a-HfO$_2$ slab with 6.7 surface OH per nm², reaction [C3H4F3S]* + HfCl4 → Cl* + [C3H4F3S]HfCl3 at a full inhibitor layer of CF3C2H4SH (bound by CF3C2H4SH + OH* → C3H4SF3* + H2O; 3.3 per nm²), 1.19 nm² cell, gas at 10 Pa; transition-state theory on ωB97M-V//r2SCAN+rVV10 (remark: not checked against measurements; from a constrained structure, not a true saddle; one patch of a glass that a learned potential made; the constraint may raise the top; the products lie above the transition state; with estimated vibrations); log10 of the rate constant of the reaction from the adsorbed state in s⁻¹ (250 °C) 5.2